At the rVV10 level, SnHfSe₃ [P2₁/m, #11] shows an arithmetic mean of the Voigt and Reuss shear moduli of 14.62 GPa, a VRH Young's modulus of 38.07 GPa and a Hill-averaged Poisson ratio of 0.302.
At the PBEsol level, neutral antisite Ti on the Al sublattice (Ti_Al) in Ti₂Al [P6₃/mmc, #194] (supercell of 36 atoms, under aluminum-rich conditions) shows a defect formation enthalpy ΔH_f of 1.8 eV.
According to BEEF-vdW, a Sb dopant on a Sn site (Sb_Sn) (site 1 of 4) in SnGe [R3m, #160] (on 1 of 16 sublattice sites) (remark: doubtful: it includes the strain energy of another functional's geometry) has a substitutional energy of 0.3 eV.
According to PBEsol, a Ta dopant on a Zr site (Ta_Zr) (13-fold site) in Zr₄MoIn₃ [P4/mmm, #123] (on 1 of 16 sublattice sites) has a density of states within about 0.4 eV of the Fermi energy of 0.640 states/eV per atom.
At the HSE06 level, a film, in (100) orientation, of IrSn₄ (approx. thickness 13 Å, Ga instead of the outermost Sn) shows a computed VBM–CBM gap of 0.0 eV.
At the BEEF-vdW level, a neutral vacant Te site (Va_Te) (site 1 of 3) in a sheet of PtPdTe₃Se (24-atom supercell) shows a density of states within about 0.4 eV of the Fermi energy of 0.499 states/eV per atom.
At the r2SCAN level, a Ge dopant on an In site (Ge_In) in Ba₂In₂O₅ (barium indium oxide) [P4/mmm, #123] (25% Ge doping) shows a lattice parameter a of 4.178 angstrom, a unit-cell parameter c of 8.158 angstrom, an average distance from the impurity site to the 5 nearest atoms of 1.883 angstrom and a per-atom volume change ΔV/V_0 of -3.877 %.
At the PBEsol level, the Sr₂SbBr(110) surface [I4₁/amd, #141] (9.2 Å thick film) shows a VBM depth below vacuum of 3.6 eV.
At the r2SCAN+D3(BJ) level, a Bi dopant on a Te site (Bi_Te) (site 2 of 2) in InGa₂TeSe₂ [P3m1, #156] (on 1 of 8 sublattice sites) shows a substitutional energy of 1.6 eV.
According to WC, an In dopant on a Mg site (In_Mg) in BaCa₂Mg [P4/mmm, #123] (on 1 of 8 sublattice sites) has a density of states within about 0.4 eV of the Fermi energy of 1.128 states/eV per atom.
According to optB88-vdW, the HfTiSi(010) surface [Pnma, #62] (3.6 Å thick film) (remark: doubtful: it includes the strain energy of another functional's geometry) has a surface energy of 2.3 J/m².
At the HSE06 level, the LaCuAuGe₂(100) surface [I4̄m2, #119] (8.5 Å thick film) shows a density of states within about 0.2 eV of the Fermi energy of 0.369 states/eV per atom.